First-principles data

r2SCAN+rVV10 run on amorphous SiO2 with 4.1 OH per nm², band of the bend of OH bonded to Si (mixed with the Si-O stretch of OH bonded to Si; motion of the slab's own bonds; the lower in wavenumber of 2 such; one mode per cell) at the reacting site after the step O-H* + Si(nPr)(OMe)3 → O-Si(OMe)3* + C3H8, 1.5 nm² cell (remark: one small patch, and a learned potential made the glass; the product may have lower forms) finished: portion of the band attributable to the stated motion = 45 %